First-principles data

According to PBEsol on HSE06 geometries, the complex formed by nitrogen at the oxygen position and hafnium at the silicon position in quartz (silica) (P3221, no. 154) (charge +1, spin 1, about C1 symmetry, nucleus: Hf with 5 O at 1.88 to 2.86 Å and 1 N at 2.33 Å, part of the defect, 2.33 Å from the atom with the most spin) (remark: the isotropic part lacks core polarization) has a ¹⁷⁷Hf Fermi contact hyperfine interaction of -21.7 MHz and an axial part (A∥ − A_iso)/2 of the ¹⁷⁷Hf hyperfine tensor of -0.38 MHz.
At the r2SCAN on HSE06 geometries level, the complex formed by yttrium at the hafnium position and tin at the hafnium position in monoclinic hafnium oxide (charge 0, spin 1/2, about C1 symmetry, nucleus: O with 3 Hf at 2.04 to 2.13 Å, 2.77 Å from the atom with the most spin) shows a ¹⁷O quadrupole coupling constant of 0.62 MHz and an integrated spin magnetization in the atom's Voronoi volume of 0.029 electrons.
According to r2SCAN-D4/SMD//B3LYP-D4, the aqueous SiF3-OSi(OH)3 + F⁻ reaction (Si–O cleavage, SiO2 cluster model) (4 additional explicit H₂O, etchant at 1 mol L⁻¹, associative reaction path) (remark: this method missed its lab check) has a ΔG(separated reactants → reactant complex) at 25 °C of -7.9 kJ/mol, an activation free energy from the separated reactants to the first transition state (Si–F bond formation) at 25 °C of -5.3 kJ/mol, a ΔG of the first intermediate (adduct) vs. separated reactants at 25 °C of -47.6 kJ/mol, a G(TS2) − ΣG(isolated reactants) for the Si–O bond-forming step at 25 °C of -29.0 kJ/mol, a relative Gibbs energy of the adduct INT2 (25 °C, separated reactants as zero) of -43.5 kJ/mol and a free energy of adduct intermediate IM3 with respect to the isolated reactants at 25 °C of -12.1 kJ/mol.
At the RPBE ΔSCF on r2SCAN+rVV10 geometries level, an O atom (in C5MoO5; bonded to C; one of 2 alike) of the adsorbed product of the step Mo(CO)6 → Mo(CO)5* + CO* on adsorbate-free Ta (110) facet (at a coverage of 0.81/nm²) (remark: not checked against measurements; the product may have lower forms; a charge-transfer final state, so the main line may lie higher) shows an O 1s XPS chemical shift (work function of the adsorbate-free surface added) from O bound to C in gas-phase molybdenum hexacarbonyl of -2.65 eV.
According to RPBE on rescaled rev-vdW-DF2 geometries, subsurface H interstitial in TiN(100) (adsorbate density 9.8 H nm⁻² (7/cell), lowest-energy position of the weakest-bound atom for depths from 2.15 to 4.3 Å, remaining adsorbates on the surface) (remark: the same calculation in rev-vdW-DF2 missed its lab check on pure metals; reference state: metastable, as a structure with two adatoms bonded lies lower) has an energy with respect to surface-adsorbed H of 1.85 eV.
At the harmonic transition-state theory on RPBE//rev-vdW-DF2 level, the reaction Rh(acac)(cod)* → Rh(cyclo[CH2CH2CHCHCH2CHCHCH])(acac)* + H* on Rh(211) precovered with 7.9 O per nm² (1.78 nm² cell, acac: acetylacetonate, cod: 1,5-cyclooctadiene) (remark: the surface itself rearranges; the barrier may be too high, as the path starts above the reactants' lowest state; may be too fast, as any rise to the separated fragments isn't counted; the reactant is unbound in this method, so this means little) shows a log₁₀ of the forward rate constant k_f (s⁻¹) at 200 °C of -0.9, a log₁₀ of the forward rate constant k_f (s⁻¹) at 300 °C of 1.5 and a log₁₀ of the forward rate constant k_f (s⁻¹) at 400 °C of 3.2.
According to r2SCAN meta-GGA, substitutional Si_Ti in the a-Al2O3-based stack between TiN(001) electrodes, O excess 5.2 nm⁻² (site coordinated to 5 N and 1 O, 1.0 Å from the electrode's surface plane at interface 1, 8.6×10¹³ cm⁻²) (remark: one site in one model; the defect moves or rebonds away from this site; not checked against measurements) has a formation energy at the electrode Fermi level, referenced to Si and hcp Ti of 3.12 eV.
According to PBE0-D3(BJ) on r2SCAN+rVV10 geometries, one Ar atom in amorphous Ga2O3 (at one cell's lowest site, centred 2.38 Å from the nearest atom of the undisturbed glass, closest contact Ar to O 2.64 Å) (remark: not checked against measurements; a learned potential made the glass) has an insertion energy (from the gas phase, negative when bound) of 0.83 eV.
At the HSE06 (relaxed in HSE06) level, one H substituting for O in amorphous In-W-Zn oxide (In:W:Zn = 3:1:2) (remark: a learned potential made the glass; not checked against measurements; the RPA puts such levels lower in energy; single trapped electrons weren't searched, and may be lower in hybrids; at some sites another trap is over 1 eV lower) shows a spread (1σ) of the +1/-1 defect transition level over sites of 0.31 eV and a spread (1σ) of the +1/-1 defect transition level over sites, once any downhill hop has occurred in each charge state of 0.33 eV.
At the DFT (PBEsol) level, the band of the bend of CH bonded to two C (mixed with the C-C stretch of CH bonded to two C; the highest in wavenumber of 9 such; one mode per cell) at the reacting site after the step Si-H* + SiPh(OMe)3 → Si-SiPh(OMe)2* + MeOH on 2×1-reconstructed (100) face of silicon with one hydrogen atom chemisorbed on every dimer atom (supercell cross-section 1.2 nm²) (remark: the product may have lower forms) shows a vibrational frequency in the harmonic approximation of 1462 cm-1.
At the PBEsol ΔSCF on r2SCAN+rVV10 geometries level, an S atom (bonded to 2 H, and to Cu of the surface) of intact adsorbed H2S on bare Cu(100) (coverage 0.99 per nm²) shows a S 2p3/2 BE (vs. E_F, one-point calibration to experiment) of 164.03 eV.
According to r2SCAN+rVV10, the reaction WF6 → WF5* + F* (dissociative adsorption) on bare Cu2O(111) (slab area 1.24 nm² per cell) (remark: not checked against measurements; includes a rearrangement of the surface; other bonds change too) has an E(pre-reaction complex) − E(surface) − E(gas-phase reactant) of -1.50 eV.
At the G0W0@ωB97X-D3(BJ)//ωB97X-D3(BJ) level, gaseous InCl2(OSiH3) (name: dichloro(siloxo)indium) (remark: not checked against measurements) shows a binding energy of occupied level 8 counted down from the HOMO, degenerate levels counted once of 15.6 eV, a binding energy of occupied level 9 counted down from the HOMO, degenerate levels counted once of 18.1 eV, a binding energy of occupied level 10 counted down from the HOMO, degenerate levels counted once of 24.7 eV, a binding energy of occupied level 11 counted down from the HOMO, degenerate levels counted once of 26.3 eV, a binding energy of occupied level 12 counted down from the HOMO, degenerate levels counted once of 26.7 eV and a binding energy of occupied level 13 counted down from the HOMO, degenerate levels counted once of 30.2 eV.
According to r2SCAN+rVV10, a single Co adatom on Ru(0001) with 0.25 ML W substituted into the top layer (remark: this method missed its lab check on metal adatoms; the added element's arrangement is assumed) has an E_ad, free-atom reference (negative for exothermic adsorption) of -4.195 eV.
According to r2SCAN on HSE06 geometries, cadmium at the silicon position in beta-silicon nitride (charge -1, spin 1/2, about Cs symmetry, nucleus: N with 3 Si at 1.72 to 1.74 Å, 2.73 Å from the atom with the most spin, mean of 2 alike) has a ¹⁴N quadrupole coupling constant e²qQ/h of -2.21 MHz and an integrated spin magnetization in the atom's Voronoi volume of 0.025 electrons.
According to DD-RSH-CAM, platinum at the magnesium position in normal spinel magnesium aluminate (remark: spin-orbit coupling matters here, and is left out; less sure for a partly filled d or f shell; the host's gap may be too wide) has a (-/2-) defect level above the top of the valence band of 6.59 eV and a (-/2-) defect level below the bottom of the conduction band of 2.65 eV.
According to HSE06 on r2SCAN geometries, an O atom (bonded to 2 Ga and 1 Zn at 1.81 to 2.08 Å) in amorphous GaZnO_x (Ga/Zn = 1/1) (quenched structure 5, no defects) (remark: such values missed their lab check; a learned potential made the glass) has a NQCC C_Q for ¹⁷O of 5.64 MHz.
At the r2SCAN meta-GGA level, a free-standing 0.58 nm diameter [111] nanowire of ScAl (Pm-3m) (8 atoms per repeat, as Al4Sc4) (remark: not checked against measurements; partly reconstructed from the ideal cut; magnetic here, unlike the bulk, perhaps spuriously) shows a per-atom excess energy E_exc vs. bulk (0 K) of 1.209 eV atom⁻¹ and an excess energy per unit nominal surface area at 0 K of 1.46 J m-2.
At the transition-state theory with Eckart tunneling on ωB97M-V//ωB97X-D3(BJ) level, the gas-phase protolysis YCp3 + HCl → YCp2Cl + CpH (remark: this method missed its lab check on rates; overstated, as the saddle lies below the reactants) shows a log10 P_rxn (per collision, T = 100 °C, high-pressure limit) of -3.3, a log10 P_rxn (per collision, T = 200 °C, high-pressure limit) of -3.3, a log10 P_rxn (per collision, T = 300 °C, high-pressure limit) of -3.3 and a log10 P_rxn (per collision, T = 400 °C, high-pressure limit) of -3.3.
According to r2SCAN ΔSCF on HSE06 geometries, a Si atom (bonded to 4 O at 1.60 to 1.64 Å; 3.4 Å from the defect's centre; 1.2 Å into the amorphous SiO2 from the interface) at an O vacancy (charge 0; 2.9 Å into the amorphous SiO2 from the interface) in a stack of amorphous SiO2 on amorphous InGaZnO4 (model 2) (remark: atoms' shifts narrowly missed their lab check; one small model of the interface; includes a wider rearrangement of the stack; atoms move off their sites; the carrier is trapped on other atoms nearby; the frozen core made Si's shifts 12% too large in test molecules) has a Si 2p binding energy shift with respect to the same atom without the defect of -0.61 eV.
According to r2SCAN+rVV10, initially bare ZrN(100), after adsorbing 2.4 Br per nm² (0.84 nm² cell) has a ⟨q_Bader⟩, added Br, CN_Zr = 1 of -0.70 e and an average Br-Zr distance for added Br with 1 bonded Zr neighbors of 2.618 Å.
According to HSE06 hybrid DFT, iridium at the hafnium position in zircon-type hafnium silicate (remark: this charge state isn't settled) has a minimum Ir–O interatomic distance in charge state 0 of 1.97 Å, an Ir off-site displacement, q = 0 of 0.48 Å, a minimum Ir–O interatomic distance in charge state -1 of 2.01 Å, an Ir off-site displacement, q = -1 of 0.48 Å, a minimum Ir–O interatomic distance in charge state -2 of 2.08 Å and an Ir off-site displacement, q = -2 of 0.45 Å.
At the harmonic transition-state theory on r2SCAN+rVV10//rev-vdW-DF2 level, the reaction of adsorbed Hf(N(CH3)2) with adsorbed H to form adsorbed Hf and adsorbed HN(CH3)2 on the Hf/N-terminated HfN(100) surface (remark: the same calculation in rev-vdW-DF2 missed its lab check on barriers; the saddle is only one stage's, and another may be higher; DFT didn't follow the whole path) shows a common logarithm of the rate constant of the forward reaction in s⁻¹ per site, at 200 °C and unit coverages of -11.5, a common logarithm of the rate constant of the forward reaction in s⁻¹ per site, at 300 °C and unit coverages of -7.2, a common logarithm of the rate constant of the forward reaction in s⁻¹ per site, at 400 °C and unit coverages of -4.2 and a lg(k_rev/s⁻¹) at 300 °C, site-normalised, unit coverages of 8.3.
According to PBEsol ΔSCF on r2SCAN+rVV10 geometries, a Co atom (bonded to 7 C, and to Ge of the surface) of intact adsorbed CoCp(CO)2 on clean Ge(100)-p(2×2) surface with asymmetric dimers (at a coverage of 0.78/nm²) (remark: not checked against measurements; less sure, as electrons probably drifted into a level that the hole pulls down; less sure for a transition metal in a compound) has a Co 2p3/2 chemical shift referenced to Co bonded to 7 C in gaseous cyclopentadienylcobalt dicarbonyl of -0.51 eV.